| compound | symmetry | system | method | remark | orientationally averaged effective hole mass (harmonic average) [m₀] |
|---|---|---|---|---|---|
| KH2PO3S | Cm | +1% equibiaxial strain in (010), other strain components zero | DFT-LDA | doubtful | 7.538 |
| Sn2ZrTiO6 | Pmm2 | - | r2SCAN meta-GGA | doubtful | 0.522 |
| Y3In5N8 | Cmm2 | (001) plane strained biaxially by +1.2% | DFT (PBE) | doubtful | 0.538 |
| BaCa2Sn3O9 | P4/mmm | - | DFT (PBE) | - | 1.500 |